Simulation summary

Calculations on K₂Ca₆As in P3̄m1 with r2SCAN+rVV10 yield a magnetic moment of 0.05 μB per atom.
Calculations on Er₉Zr₂Co₂Ni₆Bi₁₁ in C2 with r2SCAN+rVV10 (remark: 4f moments left out) yield a magnetic moment of 0.00 μB per atom.
With r2SCAN, we obtain for Cu₃Cd₂Ga in R3̄m a magnetic moment of 0.00 μB per atom.
Calculations on LiMg7Ti8O24 in R3 with r2SCAN+U (remark: the magnetic order is undecided) yield a magnetic moment of 0.03 μB per atom.
Calculations on W₃Si₄As₂ in I4/mmm with r2SCAN+rVV10 yield a magnetic moment of 0.00 μB per atom.
With HSEsol, we obtain for Th₄CN₃ in Pm3̄m a magnetic moment of 0.00 μB per atom.
With r2SCAN, we obtain for Pt₂AsTe₃ in C2/m a magnetic moment of 0.00 μB per atom.
Calculations on MgCd₂Se₂S in Cmc2₁ with r2SCAN+rVV10 yield a magnetic moment of 0.00 μB per atom.
With HSE06, we obtain for RbGaSe2 in I4/mcm a magnetic moment of 0.00 μB per atom.
Calculations on ThHfC2 in R-3m with r2SCAN yield a magnetic moment of 0.00 μB per atom.
Calculations on Hg₂(OH)F₃·H₂O in P2₁/m with r2SCAN+rVV10 yield a magnetic moment of 0.00 μB per atom.
Calculations on TiSbTe₄ in Cm with r2SCAN+D4 yield a magnetic moment of 0.00 μB per atom.
With vdW-DF3-opt2, we obtain for Al(NH₂)F₂ in Cc a magnetic moment of 0.00 μB per atom.
Calculations on HfTi2O6 in I41/amd with r2SCAN yield a magnetic moment of 0.00 μB per atom.
Calculations on CoCuZn₂Sb₂ in I4̄2d with r2SCAN+rVV10 yield a magnetic moment of 0.00 μB per atom.
Calculations on Ta₅CN₄ in Amm2 with r2SCAN yield a magnetic moment of 0.03 μB per atom.
With r2SCAN, we obtain for TlPbSbO6 in P312 a magnetic moment of 0.00 μB per atom.
With r2SCAN, we obtain for Y2O3 in R-3c a magnetic moment of 0.00 μB per atom.
Calculations on Ca₂GeS₃ in P3̄m1 with r2SCAN+rVV10 yield a magnetic moment of 0.00 μB per atom.
With r2SCAN, we obtain for Mg2Ni3Pt in R-3m (remark: the magnetic order is undecided) a magnetic moment of 0.17 μB per atom.
Calculations on NbMo3O8 in P1 with r2SCAN+rVV10 yield a magnetic moment of 0.00 μB per atom.
With r2SCAN, we obtain for YSc₂TlN in P4/mmm a magnetic moment of 0.00 μB per atom.
Calculations on Cs₂LiAlAs₂ in Pmma with optB86b-vdW yield a magnetic moment of 0.00 μB per atom.
With HSE06, we obtain for NiHfW3O12 in P213 a magnetic moment of 0.00 μB per atom.